{"formula": "bare RuAl(110)", "case": "surface Al atom (bonded to 6 Ru and 4 Al, and to Cl of the adsorbate; level with the adsorbate-free surface's top heavy atom) beside reacted TiCl4 (split into Cl3Ti (on Al and Ru) and Cl (on Al and Ru)), coverage 1.00 per nm²", "xc": "RPBE ΔSCF on r2SCAN+rVV10 geometries", "remark": "its lab check passed, but had no case like this; its calibration, in a metal, may not carry over; other products may be lower", "Al 2p3/2 BE (vs. E_F, one-point calibration to experiment) [eV]": 72.47}
{"formula": "F-terminated amorphous Al2O3 (7.2 F nm⁻²)", "case": "surface Al atom (bonded to F and 4 O, and to O of the adsorbate; 1.8 Å below the adsorbate-free surface's top heavy atom) beside intact adsorbed MeOH, coverage 0.90 per nm²", "xc": "r2SCAN ΔSCF on r2SCAN+rVV10 geometries", "remark": "its lab check passed, but had no case like this; one small patch, and a learned potential made the glass; the surface is metastable, as it has a lower form; its calibration, in a metal, may not carry over", "Al 2p3/2 BE (vs. E_vac of the adsorbate-free surface, one-point calibration to experiment) [eV]": 81.92}